Formula & Case & Functional & Remark & Result \\
\hline
vacant As site near the interface of Al2O3 with As-terminated In0.5Ga0.5As(001) & 3.8 Å into the In0.5Ga0.5As from interface 1, the upper As-terminated (001) face of In0.5Ga0.5As against Al2O3, at a site bonded to 2 Ga + 2 In, Fermi level at the VBM of In0.5Ga0.5As, against grey As & r²SCAN & one site in one model; includes a wider rearrangement of the stack; not converged with the cell's size; not checked against measurements & defect formation energy in charge state -1 2.87 eV; defect formation energy in charge state -2 3.41 eV \\
interstitial H near the interface of amorphous HfO2 on amorphous In2O3 & 2.1 Å into the amorphous HfO2 from interface 1, bonded to 1 O at charge +1, bonded to 2 Hf + 1 In at charge -1, Fermi level at the VBM of amorphous In2O3, against H2 molecules & r²SCAN & one site in one model; not converged with the cell's size; its depth differs with its charge; not checked against measurements & defect formation energy in charge state -1 3.23 eV \\
interstitial O near the interface of amorphous SiO2 on amorphous InGaZnO4 (model 2) & 0.4 Å into the amorphous SiO2 from interface 2, bonded to 2 O at charge +2, bonded to 1 Si + 2 Zn at charge -2, Fermi level at the VBM of amorphous InGaZnO4, against O2 molecules & HISS & one site in one model; not checked against measurements & defect formation energy in charge state +2 -2.03 eV; defect formation energy in charge state +1 -0.29 eV; defect formation energy in charge state 0 1.44 eV \\
cyclic adsorbate cyclo[C(CHO)CHCHCHCH] on an Ir(100) slab & - & rev-vdW-DF2 & this method missed its lab check & formation energy referenced to gas-phase H2O, CH4 and H2 4.63 eV \\
C vacancy near the SiO2/SiC (4H) interface on the polar faces, structure model 3 & 0.7 Å into the 4H-SiC from interface 2, the C face, (000-1), of 4H-SiC against SiO2, at a site bonded to 4 Si, Fermi level at the VBM of 4H-SiC, against graphite & r²SCAN & one site in one model; the defect moves or rebonds away from this site; includes a wider rearrangement of the stack; not checked against measurements & defect formation energy in charge state 0 2.02 eV \\
SiHCl2 adsorbed on Si-terminated tetragonal MoSi2(112) precovered with 2.4 (CH3)3CN per nm² & 1.65 nm² cell & optB88-vdW//rev-vdW-DF2 & the same calculation in rev-vdW-DF2 missed its lab check on clean surfaces; the layer rearranges into a higher form than its reference, and a lower one may exist & formation energy referenced to gas-phase HCl, SiH4 and H2 -2.28 eV \\
interstitial Cl in amorphous Ga-Zn-O with an Ga/Zn atomic ratio of 1/1 & mean over sites, Fermi level at the conduction band minimum, against ½Cl2 & HISS & a learned potential made the glass; not checked against measurements & formation energy in charge state -1 -1.89 eV \\
near-interface hydrogen interstitial in a-HfO2/ML-WS2 & 6.0 Å into the amorphous HfO2 from interface 1, bonded to 1 O at charge +1, bonded to 2 Hf at charge -1, Fermi level at the VBM of monolayer WS2, against H2 molecules & HSE06+D3(BJ) & one site in one model; not converged with the cell's size; its depth differs with its charge; not checked against measurements & defect formation energy in charge state +1 -2.28 eV \\
single oxygen vacancy near the interface between (100)-oriented orthorhombic HfO2 and the amorphous SiO2 beneath it & 2.1 Å into the amorphous SiO2 from interface 2, at a site bonded to 2 Si, Fermi level at the VBM of orthorhombic HfO2, against O2 molecules & HSE & one site in one model; not checked against measurements & defect formation energy in charge state +1 4.56 eV; defect formation energy in charge state 0 5.13 eV \\
O vacancy near the amorphous Y2O3/amorphous SiO2 interface & 4.3 Å into the amorphous SiO2 from interface 1, at a site bonded to 2 Si, Fermi level at the VBM of amorphous Y2O3, against O2 molecules & HISS & one site in one model; not checked against measurements & defect formation energy in charge state +1 4.86 eV; defect formation energy in charge state 0 5.82 eV \\
Al(CH3CH(CH2)CH3)2 adsorbed on a (100)-oriented, aluminum-terminated NiAl substrate & - & r²SCAN+rVV10//rev-vdW-DF2 & the same calculation in rev-vdW-DF2 missed its lab check; some starts fell apart, so it may be short-lived & ΔEf (vs. Al(s), CH4(g), H2(g)) 4.12 eV \\
TaCp2N adsorbed on N-terminated ε-TaN(10-11) & - & rev-vdW-DF2 & this method missed its lab check; an adsorbate's ring lies on the surface, and has nearly left its metal & formation energy referenced to solid Ta and gas-phase CH4, NH3 and H2 6.97 eV \\
interstitial O near the interface of amorphous HfO2 on amorphous InGa3Zn2O8 & 3.1 Å into the amorphous HfO2 from interface 1, bonded to 1 Hf + 2 O at charge +2, bonded to 4 Hf at charge -2, Fermi level at the VBM of amorphous InGa3Zn2O8, against O2 molecules & r²SCAN & one site in one model; its depth differs with its charge; not checked against measurements & defect formation energy in charge state +2 -0.81 eV \\
O vacancy near the amorphous ZrO2/amorphous SiO2 interface & 3.0 Å into the amorphous ZrO2 from interface 2, at a site bonded to 4 Zr, Fermi level at the VBM of amorphous ZrO2, against O2 molecules & HISS & one site in one model; a lower structure may be missing; not checked against measurements & defect formation energy in charge state +2 -4.70 eV \\
O interstitial in amorphous In-Ga-Zn-O (In:Ga:Zn = 2:1:1) & at a site where it rests at charge 0 as a peroxide ion, with O bonded to Ga at 2.01 Å, In at 2.18 Å, and O bonded to In at 2.20 Å, In at 2.21 Å, In at 2.60 Å, Fermi level at the conduction band minimum, against ½O2 & r²SCAN & a learned potential made the glass; not checked against measurements, and a related check on crystals missed; one site in one model; includes a lasting rearrangement of the glass & formation energy in charge state -2 -0.60 eV \\
RhO(cod) adsorbed on Rh(100) & cod: 1,5-cyclooctadiene & RPBE//rev-vdW-DF2 & the same calculation in rev-vdW-DF2 missed its lab check & formation energy referenced to solid Rh and gas-phase CH4, H2O and H2 9.46 eV \\
W(CH3) on Si-terminated tetragonal WSi2(112) at an initial Si adatom coverage of 14.5 × 10¹⁴ cm⁻² & 1.24 nm² cell & RPBE//rev-vdW-DF2 & the same calculation in rev-vdW-DF2 missed its lab check on clean surfaces; the surface itself rearranges; the search may have missed a lower arrangement of the layer & ΔEf (vs. W(s), CH4(g), H2(g)) 1.36 eV; adsorption energy relative to that on the clean surface (positive = destabilized) 0.31 eV \\
AlCl4 on Al/Cu-terminated θ-CuAl2(101) & - & optB88-vdW//rev-vdW-DF2 & the same calculation in rev-vdW-DF2 missed its lab check; some starts fell apart, so it may be short-lived & ΔEf (vs. Al(s), HCl(g), H2(g)) -6.01 eV \\
substitutional Cl at the O site in a-InGaZnO with In:Ga:Zn = 1:1:4 & at an O site originally bonded to Zn at 1.91 Å, Zn at 1.92 Å, In at 2.08 Å, Fermi level at the conduction band minimum, against ½Cl2 and ½O2 & HSE06 (relaxed in HSE06) & a learned potential made the glass; not checked against measurements; one site in one model; includes a lasting rearrangement of the glass & formation energy in charge state +1 0.53 eV \\
N on O's site near the interface of amorphous Al2O3 on amorphous In3GaZn2O8 & 0.1 Å into the amorphous In3GaZn2O8 from interface 1, at a site bonded to 1 Al + 1 Ga + 1 In, Fermi level at the VBM of amorphous In3GaZn2O8, against N2 molecules and O2 molecules & HISS & one site in one model; includes a wider rearrangement of the stack; an unsure charge correction; its depth differs with its charge; not checked against measurements & defect formation energy in charge state +3 -3.33 eV \\
further O atom added to Mo(321) with an existing O coverage of 18.9 atoms nm⁻² & 1.11 nm² cell & optB88-vdW//rev-vdW-DF2 & the same calculation in rev-vdW-DF2 missed its lab check on clean surfaces; the surface itself rearranges; the layer rearranges into a higher form than its reference, and a lower one may exist; an adsorbed state may be short-lived; the layer has a lower arrangement that the search missed; may include a further rebuilding of the surface & formation energy ΔEf with respect to gaseous H2O and H2 0.33 eV; adsorption energy relative to that on the clean surface (positive = destabilized) 2.21 eV \\
self-trapped holes (a peroxide at charge +2) in amorphous InGaZnO4 (cooled at 270 K/ps) & on atoms within a few Å of an O site at the top of the valence band, originally bonded to Zn at 1.94 Å, Zn at 1.99 Å, Zn at 2.00 Å, In at 2.22 Å, Fermi level at the conduction band minimum, against the perfect film & HISS & a learned potential made the glass; not checked against measurements, and a related check on crystals missed; one site in one model & formation energy in charge state +2 3.26 eV \\
a Si vacancy near the interface of Si2N2O on Si(001) & 0.9 Å into the Si from interface 2, at a site bonded to 1 N + 1 O + 2 Si, Fermi level at the VBM of Si, against Si & r²SCAN & one site in one model; the carrier is trapped on other atoms nearby; not checked against measurements & defect formation energy in charge state -1 3.08 eV \\
O interstitial in amorphous In-Ga-Zn-O (In:Ga:Zn = 10:1:1) & at a site where it rests at charge 0 as a peroxide ion, with O bonded to In at 2.23 Å, In at 2.25 Å, and O bonded to Zn at 1.97 Å, In at 2.26 Å, In at 2.41 Å, Fermi level at the conduction band minimum, against ½O2 & HSE06 (relaxed in HSE06) & a learned potential made the glass; not checked against measurements, and a related check on crystals missed; one site in one model & formation energy in charge state -2 0.03 eV \\
Co/Si-terminated CoSi2(110) with adsorbed CH3CH(CH3)NCC & - & RPBE//rev-vdW-DF2 & the same calculation in rev-vdW-DF2 missed its lab check & formation energy referenced to gas-phase CH4, NH3 and H2 7.21 eV \\
N vacancy close to the Al0.25Ga0.75N(0001)/Al2O3 interface & 6.1 Å into the Al0.25Ga0.75N from interface 2, the N face, (000-1), of Al0.25Ga0.75N against Al2O3, at a site bonded to 4 Ga, Fermi level at the VBM of Al0.25Ga0.75N, against N2 molecules & r²SCAN & one site in one model; not converged with the cell's size; not checked against measurements & defect formation energy in charge state +3 0.72 eV \\
interstitial O near the interface of amorphous Al2O3 on monolayer MoS2 & 5.5 Å into the amorphous Al2O3 from interface 1, bonded to 2 Al + 1 O at charge +1, bonded to 3 Al at charge -2, Fermi level at the VBM of monolayer MoS2, against O2 molecules & HSE06+D3(BJ) & one site in one model; not checked against measurements & defect formation energy in charge state +1 0.23 eV; defect formation energy in charge state 0 0.35 eV \\
H interstitial at SiO2/polar Al0.25Ga0.75N interfaces & 2.4 Å into the amorphous SiO2 from interface 1, the metal face, (0001), of Al0.25Ga0.75N against SiO2, bonded to 1 O at charge +1, bonded to 1 Al + 1 Si at charge -1, Fermi level at the VBM of Al0.25Ga0.75N, against H2 molecules & HSE & one site in one model; not checked against measurements & defect formation energy in charge state +1 -2.65 eV \\
V_O near the a-Al2O3/bixbyite-In2O3(001) interface & 4.8 Å into the bixbyite In2O3 from interface 2, at a site bonded to 4 In, Fermi level at the VBM of bixbyite In2O3, against O2 molecules & HSE & one site in one model; not converged with the cell's size; not checked against measurements & defect formation energy in charge state +2 -1.05 eV; defect formation energy in charge state +1 1.40 eV \\
Al(acac)(CH3) adsorbed on Al/Cu-terminated η2-CuAl(001) (axes b < c < a) & acac: acetylacetonate & RPBE//rev-vdW-DF2 & the same calculation in rev-vdW-DF2 missed its lab check & formation energy referenced to solid Al and gas-phase CH4, H2O and H2 4.51 eV \\
Hf/N-terminated HfN(100) with adsorbed Hf(NH2)Br4 & - & optB88-vdW//rev-vdW-DF2 & the same calculation in rev-vdW-DF2 missed its lab check & formation energy referenced to solid Hf and gas-phase HBr, NH3 and H2 -11.79 eV \\
indium interstitial close to the amorphous Al2O3/amorphous InGa3Zn2O8 interface & 1.7 Å into the amorphous InGa3Zn2O8 from interface 1, bonded to 5 O at charge +3, bonded to 3 O + 1 Zn at charge +1, Fermi level at the VBM of amorphous InGa3Zn2O8, against tetragonal In & HSE & one site in one model; includes a wider rearrangement of the stack; not converged with the cell's size; a hybrid's energy for a metal is a doubtful reference; not checked against measurements & defect formation energy in charge state +3 -7.31 eV; defect formation energy in charge state +1 -1.66 eV \\